Crystal & Space group & Case & Functional & Result \\
\hline
In2GaAl4P7 & Imm2, no. 44 & neutral indium vacancy (V_In), calculated in a cell of 28 atoms & vdW-DF-C09 & maximum local spin moment 0.502 Bohr magnetons \\
RhAg2F8 & C2/m & - & DFT (LDA) & magnetization M 0.1 Bohr magnetons per atom \\